Computed values

- fluorite CdF2 [Fm-3m], (110) surface, 21.0 Å film: DFT (LDA) EA 5.22 eV; vs lab value: CdF2 (fluorite, Fm-3m): electron affinity 4 eV (single crystal, photoemission yield)